Calculated properties

| Compound | Case | Functional | Remark | Result |
|---|---|---|---|---|
| a free-standing (01-11) film of 6 cation layers cut from hexagonal (P-3m1) La2O3 | indexed on a 3.9 × 3.9 × 6.1 Å cell, 2×1 cell, with 3 HCl taken up on each face per 55 Å² cell | r²SCAN+rVV10 | not checked against measurements; sensitive to the arrangement of H | unsigned vacuum potential jump ΔV_vac between opposite faces 0.04 eV; IP − IP_bare (each from the bulk valence band edge and averaged over both faces) 2.23 eV |
| As dangling bond (backed by one Al, one Ga and one In) with added F near the interface of Al2O3 on As-terminated In0.5Ga0.5As(001) | 1.1 Å beneath the top (001) surface of In0.5Ga0.5As, As-terminated, in contact with Al2O3, interface 1 | hybrid DFT (HSE06) | one site in one model; the passivant doesn't stay bonded at the defect; the defect moves or rebonds away from this site | total spin magnetisation in charge state -1 1 μ_B; distance from the F atom to its nearest bonded neighbor, Al, in the -1 charge state 1.708 angstrom; Q(F) from IAO analysis, charge state -1 -0.59 e; largest Hirshfeld-projected spin on any one atom, an As atom, charge state -1 0.37 μ_B |
| polar orthorhombic (Pca21) Hf0.5Zr0.5O2 with Dy on 12.5% of the cation sites and compensating vacancies on 3.12% of the O sites | zero stress, one Hf14Zr14Dy4O62 SQS supercell, coherent switching, oxygen moving across the cation planes, Pbcm pathway | r²SCAN+rVV10 | - | mean displacement of the anion sublattice relative to the cation sublattice 0.771 angstrom; path-averaged effective charge of an anion -2.01 e |
| wurtzite AlN with B on 4.17% of the cation sites | (0001) film at -3% biaxial strain, one quasi-random Al46B2N48 cell, uniform polarization reversal through the layered hexagonal structure | r²SCAN+rVV10 | this method missed its lab check; real films switch at far lower fields | forward-switching intrinsic Ec, from the steepest gradient of the energy–polarization path 53.6 MV/cm; intrinsic coercive field for backward switching, from the steepest slope of the energy path 53.6 MV/cm |